First-principles data

## sodium pentafluorotellurate(IV) (Pnma, no. 62)
the RPA on formation and cohesion (on r²SCAN's orbitals) results
cohesive energy in the random-phase approximation: 3.41 eV/atom
RPA-calculated E_form: -2.43 eV/atom